Simulation summary

At the r2SCAN+rVV10 level, a substrate-free Hf$_{0.5}$Zr$_{0.5}$O$_{2}$ film with a thickness of 6 cation layers, cut parallel to the (100) plane of the polar Pca21 crystal (polar axis [001], Hf planes alternating with Zr planes, O → 2 Cl substitution at a coverage of 1 per 26 Å² on each surface) (remark: not checked against measurements) shows a mean cation Bader charge in cation layer 1 (counted from the polarization's positive face) of 2.56 e, a mean cation Bader charge in cation layer 2 (counted from the polarization's positive face) of 2.67 e, a mean cation Bader charge in cation layer 3 (counted from the polarization's positive face) of 2.67 e, a mean cation Bader charge in cation layer 4 (counted from the polarization's positive face) of 2.67 e, a mean cation Bader charge in cation layer 5 (counted from the polarization's positive face) of 2.67 e and a mean cation Bader charge in cation layer 6 (counted from the polarization's positive face) of 2.55 e.

At the r2SCAN+rVV10 level, an unsupported (001) nanosheet comprising 8 cationic layers of m-ZrO$_{2}$ (P21/c) (2 O replaced by 2 F apiece on each surface per 27 Å² cell) (remark: not checked against measurements) shows a mean cation Bader charge in cation layer 1 (counted from the surface, mean of both faces) of 2.77 e, a mean cation Bader charge in cation layer 2 (counted from the surface, mean of both faces) of 2.67 e, a mean cation Bader charge in cation layer 3 (counted from the surface, mean of both faces) of 2.67 e and a mean cation Bader charge in cation layer 4 (counted from the surface, mean of both faces) of 2.67 e.

According to r2SCAN+rVV10, an unsupported ($\bar{1}$11) nanosheet comprising 5 cationic layers of m-HfO$_{2}$ (P21/c) (4 O adsorbed as peroxide per 44 Å² cell on each surface) (remark: not checked against measurements) has a mean cation Bader charge in cation layer 1 (counted from the surface, mean of both faces) of 2.62 e, a mean cation Bader charge in cation layer 2 (counted from the surface, mean of both faces) of 2.65 e and a mean cation Bader charge in cation layer 3 (counted from the surface, mean of both faces) of 2.66 e.